Calculated properties

Formula, Space group, Case, Functional, Result
CaSn2I6, R-3m, -, r²SCAN+rVV10, volume 40.6 Å³/atom
LuIrGe, Pnma, -, DFT-r2SCAN, energy of formation -1.01 eV/atom
Ba2FeOsO6, R-3m, -, DFT-r2SCAN, volume 13.7 Å³/atom
CoICl, Pna21, -, DFT-r2SCAN, volume 33.0 Å³/atom
CsMnAuSe2, Cmme, -, DFT-HSE06, calculated band gap 2.50 eV
Li4Rh2GaPb, I-42d, -, DFT-PBE, density 7.07 g/cm³; energy above competing phases 34 meV/atom; cohesive energy 3.32 eV/atom; states at Fermi level 0.40 per eV per atom
anti-CdCl2-type Cs2O, R-3m, -, an optimally tuned hybrid (PBE-based), tuned share of exact exchange at short range 14.7 %; spread of the Wannier function that it's tuned on 2.45 Å²
Bi2FeCrO6, C2/m, -, r²SCAN+U, largest atomic moment 3.89 μB; magnetisation 0.00 T; lead of parallel spins over the best other order -88.7 meV per magnetic atom
Cr2NiPt, I4/mmm, -, DFT-PBE, volume 12.9 Å³/atom
Cs5CoCl5F3, P4mm, -, DFT-r2SCAN, largest atomic moment 2.95 μB; magnetisation 0.00 T
VTcBr6, R-3, -, r²SCAN+U+rVV10, largest atomic moment 2.46 μB; magnetisation 0.00 T; lead of parallel spins over the best other order -34 meV per magnetic atom
MnB2O4, I-4, "double counting: following, kelvin: 600", PBEsol+DMFT at 600 K, "magnetic ions' share of the states at the poorer edge of the gap by DMFT, taken as 0 if there is no gap or a wide band sets it 55 %; mean lasting moment of the Mn atoms by DMFT 4.9 μB"